Simulation summary

Mo2SSe2Te, point defect Br_{S} in a sheet, Br doping level: 25% by HSE06 hybrid DFT -> calculated widest gap near the Fermi level 0.809 eV, calculated gap between filled and empty levels 0.594 eV, net spin moment of the cell 1 μB, largest spin moment on one atom 0.697 μB
HgZn4S5 (space group I-4, tetragonal), point defect H_{i}⁰, supercell size: 30 atoms by r2SCAN+D4 -> net spin moment of the cell 1 μB, largest spin moment on one atom 0.097 μB
La3Te2S (space group P-3m1, trigonal) by HSE06 hybrid DFT -> density of states within about 0.2 eV of the Fermi level 0.549 states/eV per atom
SrCaSn(110) slab (space group F-43m, cubic), 13.6 Å thick by r2SCAN meta-GGA -> ionization potential 3.33 eV
Fe2Pt3Ni (space group P4/mmm, tetragonal) by r2SCAN meta-GGA -> density of states within about 0.2 eV of the Fermi level 0.871 states/eV per atom, spin polarisation near the Fermi level -64.97 %, largest spin moment on one atom 3.284 μB
SnPb2O4 (space group P1, triclinic) by r2SCAN+rVV10 -> mean electron mass 0.80 electron masses
In4Ga2AlP7 (space group R3m, rhombohedral), point defect Vac_{In}⁰ (site 4 of 4), supercell size: 42 atoms by DFT-LDA (remark: doubtful) -> net spin moment of the cell 1.069 μB
IrCo4 (space group I4/m, tetragonal) by GGA-PBEsol -> lowest optical phonon at the zone centre (negative if imaginary) 157.2 cm⁻¹
Nb3W4 (space group R3), neutral W-on-Nb antisite, 35-atom cell by GGA-PBEsol -> density of states within about 0.4 eV of the Fermi level 0.536 states/eV per atom
Sr2CuFeO3S (space group P4/nmm, tetragonal) by HSE03 (remark: doubtful: a reported test of magnetic order or of stability may not show what is said of it) -> net moment 0.62 μB per atom
Na2PtI6 (space group R-3, rhombohedral) by PET-OMat-S+D3(BJ) (machine-learned potential) -> energy of formation -0.94 eV per atom
Ga6AlInAs7Sb (space group Cm, monoclinic) by PET-OMAD-S (machine-learned potential) -> volume 24.1 Å³ per atom
NbNiSn(110) slab (space group F-43m, cubic), 6.3 Å thick by HSE06 hybrid DFT (remark: doubtful: it includes the strain energy of another functional's geometry) -> surface energy 1.64 J/m²
YScSn (space group P4/nmm, tetragonal), point defect Sc_{Sn}⁰, 24-atom supercell, referenced to the pure elements by GGA-PBEsol -> defect formation energy 3.11 eV
HfFe2Ge (space group Fm-3m, cubic), point defect Vac_{Ge}⁰, 32-atom supercell, referenced to the pure elements by GGA-PBEsol (remark: doubtful) -> defect formation energy 5.31 eV
Nb3V2N5 (space group Cm, monoclinic) by MACE-MPA-0 (machine-learned potential) -> shear modulus (Hill average) 131.8 GPa, Young's modulus (Hill average) 348.9 GPa, Poisson's ratio (Hill average) 0.324, longitudinal speed of sound in a polycrystal 8.303 km/s, transverse speed of sound in a polycrystal 4.236 km/s, elastic Debye temperature 651.8 K
PuCu2Si2 (space group I4/mmm, tetragonal) by PET-OMat-S (machine-learned potential) (remark: not the ground state) -> volume 15.9 Å³ per atom
V2Ir3Zn(101) slab (space group P4/mmm, tetragonal), 10.7 Å thick by r2SCAN meta-GGA -> surface energy 2.63 J/m²
Pd5CuIn2 (space group Pbam, orthorhombic) by SG4 -> density of states within about 0.4 eV of the Fermi level 0.435 states/eV per atom
Ti3NbFe2(110) slab (space group P4/mmm, tetragonal), 8.3 Å thick by GGA-PBEsol -> density of states within about 0.2 eV of the Fermi level 0.926 states/eV per atom
HfMoN (space group P4/nmm, tetragonal) by vdW-DF-cx -> density of states within about 0.4 eV of the Fermi level 0.415 states/eV per atom
CrAsSe(001) slab (space group P213, cubic), 12.1 Å thick by HSE12 (remark: doubtful: the run may have ended in a false, metastable or unconverged electronic or spin state) -> calculated band gap 1.35 eV
Co2PdNi2 (space group I4/mmm, tetragonal) by GGA-PBEsol -> lowest optical phonon at the zone centre (negative if imaginary) 115.4 cm⁻¹
La2Rh2Au (space group P2/m, monoclinic) by r2SCAN+SOC -> density of states within about 0.4 eV of the Fermi level 0.581 states/eV per atom
Ca3Au4Ge2(001) slab (space group C2/m, monoclinic), 15.9 Å thick by optB88-vdW -> density of states within about 0.2 eV of the Fermi level 0.493 states/eV per atom
Y4OsBr4 (space group C2/c, monoclinic), point defect Re_{Os}, substituted fraction x = 1/4 by vdW-DF2 (remark: doubtful) -> net spin moment of the cell 0.274 μB, largest spin moment on one atom 0.017 μB
Li2CuO2 (space group C2/m), Ni substituting for Li, 1 in 12 by HSE06 hybrid DFT (remark: doubtful: it includes the strain energy of another functional's geometry) -> substitution energy 2.94 eV
UCo (space group I213), Ni substituting for Co, 1 in 16 by r2SCAN meta-GGA -> lattice constant a 6.263 Å, mean distance from the doped site to its 11 nearest neighbours 2.749 Å, change in volume per atom 0.142 %
CoNi2Se4 (space group C2/m), (001) surface, 5.3 Å film by PET-MAD-S 1.6 (machine-learned potential) -> surface energy 0.81 J/m²
Pt4NiAg (space group P4/mmm, tetragonal) by BEEF-vdW -> density of states within about 0.2 eV of the Fermi level 1.031 states/eV per atom, spin polarisation near the Fermi level -13.18 %, largest spin moment on one atom 0.786 μB
ZrAu2Al (space group Fm-3m, cubic), point defect Ti_{Zr}, substituted fraction x = 1/8 by PET-OMAD-S (machine-learned potential) -> substitution energy 0.40 eV
Ta5TiC5Si (space group Cm), neutral C interstitial, 36-atom cell by PBEsol+DMFT -> largest lasting moment of a d shell in the paramagnet 0.068 μB, largest instantaneous moment of a d shell 1.518 μB